crystal, space group, system, theory, remark, surface energy [J/m²]
MgY₄In₃ (1 0 0) surface, No. 139, 10.5 Å thick film, DFT-HSE06, doubtful: it includes the strain energy of another functional's geometry, 1.0
ordered Cd₀.₈Hg₀.₂Se (1 0 0) surface, No. 119, 8.6 Å thick film, DFT-HSE06, -, 0.3
Ti2VC, P63/mmc, "(11-20) surface, 5.9 Å film", HSEsol, doubtful: it includes the strain energy of another functional's geometry, 2.4
LiO₂ (0 0 1) surface, No. 61, 3.7 Å thick film, PBEsol+D3(BJ), doubtful: it includes the strain energy of another functional's geometry, 0.7